1. W in Im-3m, randomly placed Nb atoms on W sites, 6.0 per 100 lattice sites: LDA on PBEsol geometries N(EF) 0.41 states/(eV atom)